Pb3VO4(PO4) in R3m
functional: r²SCAN+rVV10
net magnetization: 0.00 μB/atom

NiIrO4 in Cmmm, V_O^0 defect, oxygen-rich environment
functional: r2SCAN meta-GGA
E_form: 2.50 eV

Li2VO3(OH) in P21
functional: r²SCAN+rVV10
volume per atom: 10.1 Å3/atom

Sc3ZnC in Pm-3m, (310) surface
functional: r2SCAN meta-GGA
E_surf: 1.59 J m⁻²

Ta6Au5C4 in R-3m
functional: r2SCAN meta-GGA
enthalpy of formation: -0.44 eV/atom

Sr4PtBO3N in P4/nmm, (111) surface
functional: r²SCAN+rVV10
WF: 2.09 eV

KNb2O5 in Pnma, (001) face
functional: r2SCAN meta-GGA
E_surf: 0.32 J m⁻²

Cs2SrF4 in Pbam, (110) face
functional: r2SCAN meta-GGA
ionization potential (IP): 5.82 eV

Th3Bi in P4/nmm, ISPIN = 1
functional: r2SCAN meta-GGA
enthalpy of formation: -0.24 eV/atom

LiMnO4 in C2/m
functional: r²SCAN+rVV10
net magnetization: 0.00 μB/atom

ZnGa3ON3 in P1
functional: r²SCAN+rVV10
volume per atom: 11.4 Å3/atom

Ca3Co2PdN2 in P-4m2
functional: r2SCAN meta-GGA
maximum local magnetic moment: 1.38 Bohr magnetons
net magnetization: 0.00 T
absolute spin polarisation at the Fermi level: 0.00 %
energy gain of the FM state over the most stable alternative spin configuration: -242 meV per magnetic atom